Simulation summary

rev-vdW-DF2 predicts that the tungsten germanide W₅Ge₃ (No. 193) ((0001)-plane biaxial strain: +2.25%) has a theoretical bandgap energy of 0.00 eV. GGA-PBE predicts that the potassium cobalt phosphide K₅CoP₂ (No. 194) has an E_form of -0.18 eV/atom. GGA-PBEsol predicts that NiO (P42/mmc) (+1% uniaxial strain along [100]) has a lowest Γ-point phonon frequency excluding acoustic modes (imaginary reported as negative) of 214.7 cm-1. GFN1-xTB (tight binding) predicts that Bi₄Te₂Se (No. 166) has a G_Hill of 29.44 GPa, an E_VRH of 78.19 GPa, a C11 of 119.7 GPa, a C12 of 40.78 GPa, a C13 of 68.57 GPa and a C33 of 87.43 GPa. GGA-PBEsol predicts that Ga4PAs3 (Pmm2) has an E_form of -0.33 eV/atom. DFT-LDA predicts that a freestanding sheet of VHfSSe₃ has a near-Fermi-level density of states (DOS, window half-width ≈ 0.2 eV) of 0.552 states/eV per atom, a spin polarisation in the vicinity of the Fermi level of 75.63 % and a maximum local spin moment of 1.105 μ_B. DFT-LDA predicts that Ruddlesden-Popper ZrBa₂O₄ (No. 139) (remark: doubtful: it includes the strain energy of another functional's geometry) has an E_form of -3.60 eV/atom. GGA-PBE predicts that the tungsten molybdenum sulfide W₂MoS₉ (No. 65) has a volume of 27.9 Å³ per atom.